Calculated properties

compound & symmetry & system & method & remark & conduction-band effective mass [m0] & experiment \\
\hline
AsOF & Cc, No. 9 & under biaxial strain of +3% in the (100) plane, other dimensions fixed & PBEsol+D3(BJ) & - & 0.87 & - \\
AlGaS$_{2}$Se & Cmc2$_{1}$, No. 36 & - & PBEsol+D3(BJ) & - & 0.41 & - \\
C$_{14}$H$_{18}$Au$_{2}$Cl$_{4}$N$_{2}$ & C2/m, No. 12 & -0.75% biaxial strain parallel to (001) & r2SCAN+D3(BJ) & doubtful & 1.54 & - \\
BaLaNiSbO$_{6}$ & Cm, No. 8 & under an applied pressure of 2 GPa & PBEsol & doubtful & 1.67 & - \\
AgIrS$_{2}$ & P$\bar{3}$m1, No. 164 & - & LDA & doubtful: it relaxed to a cell whose proportions differ from the given one's by over 8% & 0.23 & - \\
YAlO$_{3}$ & Pnma, No. 62 & +0.5% biaxial strain parallel to (001) & r²SCAN & - & 1.78 & - \\
KCuBi$_{2}$O$_{2}$Se$_{2}$ & P$\bar{4}$m2, No. 115 & in the AgCuBi$_{2}$O$_{2}$Se$_{2}$ lattice & HSE06 & - & 0.24 & - \\
AsSF & P2$_{1}$, No. 4 & - & rVV10 & - & 0.64 & - \\
MnTeO3 & P21/c & - & PBEsol & not the ground state; doubtful & 2.03 & - \\
Zr$_{3}$Pt$_{2}$NiGe$_{3}$ & P3m1, No. 156 & -0.5% biaxial strain parallel to (11$\bar{2}$0) & HSE06 & doubtful & 0.92 & - \\
NaLiGeTeO$_{6}$ & R3, No. 146 & -1% biaxial strain parallel to (0001) & PBEsol & - & 0.49 & - \\
Cs$_{4}$CdSc$_{2}$Cl$_{12}$ & R$\bar{3}$m, No. 166 & - & rSCAN & doubtful & 2.39 & - \\
CdZn$_{3}$O$_{4}$ & P$\bar{4}$m2, No. 115 & - & HSE06 & - & 0.22 & - \\
YTaN$_{2}$O & Fmmm, No. 69 & in the LaTaN$_{2}$O lattice & HSE06 & doubtful & 0.38 & - \\
Sr$_{3}$Sc$_{4}$O$_{9}$ & R3, No. 146 & - & HLE16 & - & 1.57 & - \\
3R-Lu$_{2}$CCl$_{2}$ & - & under an applied pressure of 1 GPa & r2SCAN+D4 & - & 0.50 & - \\
Al$_{4}$Te$_{4}$BrClI$_{2}$ & P1, No. 1 & - & LAK & - & 0.39 & - \\
ZnO & P3m1 & - & PBEsol & - & 0.12 & ZnO (wurtzite, P63mc): electron mass 0.28 m_e (isotropic) \\
Cs$_{2}$LiAlH$_{6}$ & Fm$\bar{3}$m, No. 225 & in the Rb$_{2}$LiAlH$_{6}$ lattice & HSE06 & - & 0.44 & - \\
C$_{2}$H$_{6}$Zn & P2$_{1}$/c, No. 14 & - & HSE06+D3(BJ) & - & 0.77 & - \\
InGa$_{6}$P$_{7}$ & I$\bar{4}$m2, No. 119 & under biaxial strain of +2% in the (110) plane, other dimensions fixed & PBEsol & - & 0.09 & - \\
Bi$_{2}$Te$_{3}$ & P$\bar{3}$m1, No. 164 & -2% biaxial strain parallel to (0001) & HSE06+D3 & - & 0.13 & unstrained Bi2Te3 (tetradymite, R-3m): electron mass 0.58 m_e (density-of-states) \\
C$_{20}$H$_{12}$As$_{4}$S$_{4}$ & C2/c, No. 15 & - & r2SCAN+D3(BJ) & doubtful & 2.11 & - \\
SrCa$_{2}$Tl$_{4}$O$_{9}$ & R32, No. 155 & - & PBEsol & - & 0.30 & - \\
MnMoO$_{4}$ & C2/c, No. 15 & - & HSE06 & not the ground state & 1.70 & - \\
C$_{8}$H$_{8}$Br$_{4}$ & P2$_{1}$/c, No. 14 & under an applied pressure of 2 GPa & rVV10 & doubtful & 2.04 & - \\
C$_{5}$H$_{8}$N$_{4}$O$_{4}$ & Cc, No. 9 & under an applied pressure of 6 GPa & r2SCAN+D4 & - & 3.29 & - \\
Na$_{2}$SrCaMg$_{2}$Si$_{2}$N$_{6}$ & C2, No. 5 & - & HSE06 & - & 0.37 & - \\
Ba$_{2}$CdGe$_{2}$O$_{7}$ & P$\bar{4}$2$_{1}$m, No. 113 & - & r²SCAN & - & 0.39 & - \\
Mg5S3Se2 & Immm & - & PBEsol & doubtful & 0.32 & - \\
S & Cmme & - & optB88-vdW & - & 0.19 & - \\
MgLa$_{2}$HfO$_{6}$ & R3, No. 146 & - & PBEsol & - & 2.20 & - \\